Calculated properties

Compound & Space group & Theory & Remark & Pugh's ductility index (B/G) & Compressional wave velocity [km s⁻¹] & Transverse speed of sound [km s⁻¹] & Average sound velocity [km s⁻¹] & Debye temperature [K] & Minimum lattice thermal conductivity [W/m·K] \\
\hline
Mg2PdO4 & Cmmm, No. 65 & DFT-r2SCAN & - & 1.56 & 6.91 & 4.06 & 4.50 & 606 & 1.7 \\
Hf2CuZn6 & P-3m1, No. 164 & DFT-r2SCAN & metallic, and in good metals electrons carry most of the heat & 3.79 & 4.02 & 1.78 & 2.01 & 240 & 0.68 \\